{"formula": "amorphous InGaZnO4", "case": "Zn atom (with a share of the trapped electrons; neighbours O at 1.99, 2.00 and 2.02 Å; nearest metal Ga at 2.44 Å; 1.86 Å from the defect) at an O vacancy with one H 3.4 Å away (charge -1; as H on metal; the missing O was bonded to 3 In and 1 Ga; the metals nearest to the vacant site are Ga at 1.5 Å, Zn at 1.9 Å, Ga at 2.2 Å, Zn at 3.2 Å and Ga at 3.3 Å)", "xc": "r²SCAN ΔSCF", "remark": "not checked against measurements; a learned potential made the glass; metals trap two of the electrons, and in HSE06 such forms are almost never as stable as charge +1; without the cell's charged background, about 0.2 eV higher per unit of positive charge", "core-level Zn 2p binding-energy shift (relative to its element's mean in the defect-free film) [eV]": -0.41}
{"formula": "amorphous Ga-Zn mixed oxide with a molar Ga-to-Zn ratio of 1:5", "case": "Zn atom (neighbours O at 1.92, 1.97 and 2.01 Å; H at 1.63 Å; nearest metal Zn at 2.93 Å; 1.63 Å from the defect) at an O vacancy holding one H (charge -1; as H on metal; the missing O was bonded to 4 Zn; nearest metals Zn at 1.9 Å, Zn at 2.0 Å, Zn at 2.1 Å, Zn at 2.2 Å and Zn at 3.4 Å)", "xc": "r²SCAN ΔSCF", "remark": "not checked against measurements; a learned potential made the glass; it may ionize in a larger cell; metals trap two of the electrons, and in HSE06 such forms are almost never as stable as charge +1; without the cell's charged background, about 0.2 eV higher per unit of positive charge", "core-level Zn 2p binding-energy shift (relative to its element's mean in the defect-free film) [eV]": -0.22}
{"formula": "amorphous In-Zn mixed oxide with a molar In-to-Zn ratio of 1:5", "case": "Zn atom (neighbours O at 1.94, 2.02, 2.03 and 2.15 Å; nearest metal Zn at 2.84 Å; 2.38 Å from the defect) at interstitial H (charge +1; as a hydroxyl; nearest metals Zn at 2.2 Å, Zn at 2.4 Å, Zn at 2.6 Å, Zn at 2.7 Å and In at 2.8 Å)", "xc": "HSE06 ΔSCF on r²SCAN geometries", "remark": "not checked against measurements; a learned potential made the glass; without the cell's charged background, about 0.2 eV higher per unit of positive charge", "core-level Zn 2p binding-energy shift (relative to its element's mean in the defect-free film) [eV]": 0.43}
{"formula": "amorphous multicomponent oxide with In, Ga and Zn cations in a mole ratio of 5:1:6", "case": "Zn atom (neighbours O at 1.94, 2.00 and 2.01 Å; H at 1.66 Å; nearest metal Zn at 2.95 Å; 1.66 Å from the defect) at interstitial H (charge -1; as H on metal; nearest metals Zn at 1.7 Å, Zn at 1.8 Å, Zn at 2.9 Å, Zn at 2.9 Å and In at 3.1 Å)", "xc": "HSE06 ΔSCF on r²SCAN geometries", "remark": "not checked against measurements; a learned potential made the glass; usually not the lowest form at this charge; without the cell's charged background, about 0.2 eV higher per unit of positive charge", "core-level Zn 2p binding-energy shift (relative to its element's mean in the defect-free film) [eV]": -0.07}
{"formula": "amorphous Ga-Zn mixed oxide with a molar Ga-to-Zn ratio of 1:1", "case": "Zn atom (neighbours O at 1.88, 1.95, 2.03 and 2.10 Å; nearest metal Zn at 2.88 Å), defect-free, quenched sample 8", "xc": "r²SCAN ΔSCF", "remark": "not checked against measurements; a learned potential made the glass", "core-level Zn 2p binding-energy shift (relative to its element's mean in the defect-free film) [eV]": -0.04}
{"formula": "amorphous Ga-Zn mixed oxide with a molar Ga-to-Zn ratio of 5:1", "case": "Zn atom (neighbours O at 1.91, 1.93, 2.00 and 2.03 Å; nearest metal Ga at 2.84 Å; 2.54 Å from the defect) at an O vacancy (charge +2; the missing O was bonded to 3 Ga and 1 Zn; nearest metals Ga at 1.9 Å, Ga at 2.3 Å, Zn at 2.5 Å, Ga at 2.8 Å and Ga at 3.0 Å)", "xc": "r²SCAN ΔSCF", "remark": "not checked against measurements; a learned potential made the glass; includes a lasting rearrangement of the glass; without the cell's charged background, about 0.2 eV higher per unit of positive charge", "core-level Zn 2p binding-energy shift (relative to its element's mean in the defect-free film) [eV]": -0.15}
{"formula": "amorphous In-Ga-Zn oxide (In:Ga:Zn = 2:1:2)", "case": "metal with a share of the trapped electrons at an O vacancy holding one H (charge -1; with two electrons trapped on metals)", "xc": "r²SCAN ΔSCF", "remark": "not checked against measurements; a learned potential made the glass; without the cell's charged background, about 0.2 eV higher per unit of positive charge; most sites may ionize in a larger cell; some sites include a lasting rearrangement of the glass; most sites are probably less stable than at charge +1", "core-level Zn 2p binding-energy shift (relative to its element's mean in the defect-free film, mean over 5 sites where that is Zn) [eV]": 0.03, "core-level Zn 2p binding-energy shift (relative to its element's mean in the defect-free film, lowest of 5 sites where that is Zn) [eV]": -0.39, "core-level Zn 2p binding-energy shift (relative to its element's mean in the defect-free film, highest of 5 sites where that is Zn) [eV]": 0.47}
{"formula": "amorphous In-Zn mixed oxide with a molar In-to-Zn ratio of 1:3", "case": "Zn atom (neighbours O at 1.98, 2.00 and 2.03 Å; H at 1.59 Å; nearest metal Zn at 2.92 Å; 1.59 Å from the defect) at an O vacancy holding one H (charge -1; as H on metal; the missing O was bonded to 1 In and 3 Zn; nearest metals In at 1.7 Å, Zn at 1.9 Å, Zn at 2.0 Å, Zn at 2.2 Å and Zn at 3.1 Å)", "xc": "r²SCAN ΔSCF", "remark": "not checked against measurements; a learned potential made the glass; it may ionize in a larger cell; metals trap two of the electrons, and in HSE06 such forms are almost never as stable as charge +1; without the cell's charged background, about 0.2 eV higher per unit of positive charge", "core-level Zn 2p binding-energy shift (relative to its element's mean in the defect-free film) [eV]": 0.17}